The reaction BuCCH → C6H9* + H* (by C-H scission; BuCCH = 1-hexyne) on amorphous Al$_2$O$_3$ with 7.2 OH per 100 Å² of surface (1.11 nm² periodic slab, gas held at 10 Pa) was studied in transition-state theory on r2SCAN+rVV10 (remark: this method missed its lab check on sticking probabilities; a lower path may exist; includes a surface proton's move; one patch of a glass that a learned potential made; the slab has a lower form; with estimated vibrations), where its log10 of the prefactor of the reaction from the adsorbed state in s⁻¹ (250 °C) equals 10.9 and its log10 of the rate constant of the reaction from the adsorbed state in s⁻¹ (250 °C) equals -0.4. Within LAK on r2SCAN geometries, an In atom (bonded to 4 O; 3.71 Å from the defect) at interstitial H (charge -1; as H on metal; nearest metals In at 1.8 Å, In at 2.0 Å, In at 3.1 Å, In at 3.4 Å and In at 3.4 Å) in glassy In$_2$O$_3$ (remark: such values missed their lab check, which had only other elements; a learned potential made the glass; usually not the lowest form at this charge; includes a lasting rearrangement of the glass) is found to have a quadrupole coupling C_Q of ¹¹⁵In of 124 MHz. Within r2SCAN+rVV10, hydroxylated m-ZrO$_2$(-111) (4.5 bridging OH nm⁻²) after exchange of 3.0 OH nm⁻² for Br (1.33 nm² surface cell) (remark: from a provisional projection) is found to have a mean Br-Zr ICOHP (added Br bonded to 2 Zr) of -2.32 eV and a mean Br-Zr bond order ICOBI (added Br bonded to 2 Zr) of 0.42. Within LC-ωPBE-D3(BJ)/SMD//B3LYP-D4 with no outer waters, the aqueous conversion of [Au(C2H8NO)(OH)(H2O)2]³⁺ (square planar, singlet, ligand bound by 1 amine N, protonated at alcohol O ×2) to [Au(C2H7NO)(H2O)3]³⁺ (square planar, singlet, ligand bound by 1 amine N, protonated at alcohol O) (balanced by liquid water; ligand, in any protonation state: ethanolamine) (remark: not checked against measurements; a structure keeps a stray imaginary mode) is found to have a standard Gibbs energy change at 25 °C of 4.1 kJ/mol.